Computed values

| Compound | Case | Theory | Remark | Core-level Ir 4f7/2 binding energy (from the Fermi level, calibrated to one measured line) [eV] | Core-level Ir 4f7/2 binding-energy shift (relative to the substrate's own line) [eV] |
|---|---|---|---|---|---|
| bare Ir(111) surface | surface Ir atom (bonded to 9 Ir, and to Cl of the adsorbate; level with the adsorbate-free surface's top heavy atom; one of 4 alike) beside the adsorbed product of the step TaCl5 → TaCl4* + Cl*, surface concentration Γ = 0.98 nm⁻² | RPBE ΔSCF on r²SCAN+rVV10 geometries | its lab check passed, but had no case like this; the product may have lower forms | 60.44 | -0.37 |